DFT results

[DFT-r2SCAN] ZB GaAs, vacancy–vacancy complex (VAs–VGa), charge -2 (remark: such values missed their lab check; one k-point can split like atoms by about 0.3 eV): initial-state As 3d binding-energy shift from the perfect crystal (mean over 3 atoms 2.8 Å from the defect's centre) = -1.17 eV, initial-state As 3d binding-energy shift from the perfect crystal (mean over 2 atoms 3.9 Å from the defect's centre) = -0.36 eV
[DFT-r2SCAN] zinc-blende BAs, Zn on B's site, charge -1 (remark: such values missed their lab check): initial-state As 3d binding-energy shift from the perfect crystal (mean over 4 atoms 2.3 Å from the defect's centre) = -1.10 eV
[DFT-r2SCAN] zinc-blende AlAs in F-43m, vacancy of As, charge +1 (remark: such values missed their lab check): initial-state As 3d binding-energy shift from the perfect crystal (mean over 12 atoms 4.0 Å from the defect's centre) = 0.38 eV
[DFT-r2SCAN] CuAu-I ordered In0.5Ga0.5As, titanium substituting for gallium (TiGa), In and Ga in alternate (001) planes (the real alloy is mostly random), charge +1 (remark: such values missed their lab check; one k-point can split like atoms by about 0.3 eV): initial-state As 3d binding-energy shift from the perfect crystal (mean over 4 atoms 2.5 Å from the defect's centre) = 0.12 eV